DFT results

Formula, Space group, Theory, E_f [eV/atom]
YGaCO, R-3m, r²SCAN, -1.6